DFT results

InGaZnO4 (amorphous), O atom (bonded to 1 In, 2 Ga and 1 Zn; 3.66 Å from the defect) at interstitial H (charge -1; as H on metal; nearest metals Zn at 1.6 Å, Ga at 1.7 Å, Zn at 3.0 Å, Zn at 3.2 Å and Ga at 3.3 Å) by LAK on r2SCAN geometries (remark: such values missed their lab check; a learned potential made the glass; usually not the lowest form at this charge) => oxygen-17 quadrupolar coupling C_Q -3.04 MHz